Simulation summary

* tetragonal PtRh2Lu3 (P4/mmm): HSE06 computed band gap 0.00 eV
* cubic CoTi7 (Im-3m): r2SCAN+rVV10 formation energy 0.08 eV per atom
* orthorhombic AlGa2N2P (Imm2): PET-MAD-S 1.6 (machine-learned potential) shear modulus (Hill average) 81.49 GPa, Young's modulus (Hill average) 205.1 GPa, Poisson's ratio (Hill average) 0.258, Vickers hardness (empirical estimate) 12.31 GPa, longitudinal speed of sound in a polycrystal 7.406 km/s, transverse speed of sound in a polycrystal 4.227 km/s
* tetragonal CuPt4Ni3 (P4/mmm): MS0 net magnetic moment 0.56 μB per atom
* tetragonal Mg3AgFe2 (P4/mmm): MACE-MPA-0 (machine-learned potential) formation energy 0.15 eV per atom
* orthorhombic InHf3P (Cmcm), +0.8% uniaxial strain along [010]: HISS computed band gap 0.00 eV
* cubic Cs2SiH6 (Fm-3m), +2% uniaxial strain along [001]: PET-OMAD-S (machine-learned potential) energy relative to the unstrained cell 0.379 meV/atom, uniaxial stress, positive in tension 0.387 GPa
* monoclinic HfZnY2O6 (C2/m): r²SCAN mean electron effective mass 0.63 electron masses